Computed values

hexagonal NiAl3 in #194 was studied in DFT-r2SCAN, where its volume equals 14 Å³ per atom.

cubic Sn3As4 in #215 was studied in DFT-PBEsol, where its volume equals 27 Å³ per atom.

trigonal ordered PbCd0.5Hg0.5Se2 in #156 was studied in DFT-HSE06, where its volume equals 34 Å³ per atom.

monoclinic NbVO5 in #9 (uniaxial strain ∥ [010]: +1%) was studied in DFT-r2SCAN, where its volume equals 11 Å³ per atom.